Computed values

monoclinic zirconium oxide (space group P21/c, no. 14), vacancy-La pair (Vac_{O}–La_{Zr}), charge +2, spin 1/2, on the O site with 3 Zr at a mean 2.09 Å, about C1 symmetry, nucleus: Zr with 6 O at 1.98 to 2.15 Å, 2.15 Å from the atom with the most spin / DD-PBE0 on HSE06 geometries (remark: the isotropic part lacks core polarization) / ⁹¹Zr anisotropic hyperfine coupling constant b (A∥ = a + 2b) 0.30 MHz
ordered Hf0.5Zr0.5O2 (space group Pc, no. 7), Cr substituting for Hf, polar orthorhombic phase, Hf and Zr in alternate (001) planes, charge +1, spin 1/2, about C1 symmetry, nucleus: Zr with 7 O at 2.03 to 2.30 Å, 3.33 Å from the atom with the most spin / PBEsol on HSE06 geometries (remark: hardly checked against measurements for such a metal; may be spin-contaminated; the isotropic part lacks core polarization) / ⁹¹Zr anisotropic hyperfine coupling constant b (A∥ = a + 2b) -1.62 MHz